1. SiGe (Amm2, No. 38), (010) surface, H-terminated 9.9 Å slab: DFT-r2SCAN EA 3.39 eV
2. Al2GaP2As (P3m1, No. 156), (11-20) surface, 7.8 Å slab: optB88-vdW EA 4.31 eV
3. hexagonal diamond Si (P63/mmc), (0001) surface, 19.1 Å film, hydrogen-capped: DFT-HSE06 EA 3.65 eV
4. W2S3Se (Cm), sheet, 2 layers: rev-vdW-DF2 (remark: doubtful) EA 3.78 eV
5. ScZnAlO4 (R3m, No. 160), (11-20) surface, 6.5 Å slab: HSEsol EA 2.36 eV
6. BiSbSe2Te (R-3m, No. 166), isolated sheet, 2-layer-thick film: PBE+D3(BJ) EA 4.72 eV
7. HgCdSe2 (P3m1, No. 156), (11-20) surface, 8.8 Å slab: HSEsol EA 4.53 eV
8. GeSi3 (R3m), (11-20) surface, 7.8 Å film, hydrogen-capped: DFT-PBE EA 3.45 eV
9. body-centered tetragonal ZnO, (100) surface, 5.5 Å slab: DFT-PBEsol EA 4.07 eV [experiment: ZnO (P63mc): electron affinity 4.2 eV (approximate value)]
10. orthorhombic Ta3N5, (001) surface, 20.7 Å slab: PW91 EA 3.55 eV
11. Al6As5P (P31m), (10-10) surface, 6.0 Å film: DFT-PBE EA 4.45 eV
12. Sn2Si3C2Ge3 (Cm, No. 8), (010) surface, 3.8 Å slab: DFT (LDA) EA 4.12 eV
13. NaBiS2 (R-3m, No. 166), (11-20) surface, 4.0 Å slab: HSE06@PBE EA 2.31 eV
14. YAl3N4 (C2/m, No. 12), (100) surface, 9.9 Å slab: DFT-PBE EA 2.65 eV
15. α-cristobalite-like CO2 (P41212, No. 92), (100) surface, 6.0 Å slab: DFT-PBEsol EA 3.56 eV
16. wurtzite AlAs, (11-20) surface, 6.0 Å slab: DFT-PBE EA 4.35 eV [experiment: AlAs (F-43m): electron affinity 3.5 eV (300 K)]